Crystal  Case  Theory  Remark  Result
reaction Me-amd* → CH3NC(CH2)NCH3* + H* on Si-terminated CoSi2(111)  Me-amd: N,N'-dimethylacetamidinate  RPBE//rev-vdW-DF2  not checked against measurements  reaction energy (each species adsorbed separately) 0.51 eV
otherwise H-covered 4H-SiC(11-20)  reaction C2H5* → H* + C2H4(g) (β-hydride elimination; the group's β H atom goes to the Si atom that bore the alkyl) at two bonded surface atoms (Si-C2H5 and C-H), 1.07 nm² cell  RPBE//r2SCAN+rVV10  not checked against measurements  reaction energy (to the separated products) 0.80 eV; reaction energy (to the adsorbed products, before desorption) 0.90 eV; desorption energy of the gaseous product -0.10 eV